We ran a learned potential, which relaxed it where DFT didn't on tetragonal LuZn2Ga2 (I4/mmm) and found that its volume after relaxation with a machine-learning potential only is 17.54 A^3/atom, its ΔEf (MLIP-only relaxation) is -0.354 eV per atom and its ML-predicted energy above hull at the ML-relaxed geometry is 58 meV/atom.